DFT results

CsTiBO4 (#186); r2SCAN; formation energy per atom: -2.8 eV/atom
NaY2TeBr5 (#6); rev-vdW-DF2; volume per atom: 28 A^3/atom
gallium phosphide (#181); r2SCAN; net magnetization: 0.0 μ_B/atom
Ba2MnIF5 (#12); HSE06; maximum on-site magnetic moment: 4.24 μ_B; magnetization: 0.00 T; lowest energy among non-FM spin configurations, referenced to FM: -5 meV per magnetic atom
rubidium copper nickel fluoride (RbCuNiF6) (#216); r2SCAN+U; formation energy per atom: -2.2 eV/atom
lanthanum beryllium nitride (La2Be3N2) (#65); r2SCAN; net magnetization: 0.0 μ_B/atom
lithium calcium arsenide (LiCaAs) (#62); HSE06; computed E_g^dir: 1.69 eV
potassium mercury iodide (K2HgI4) (#227); HSE06; computed electronic band gap: 2.6 eV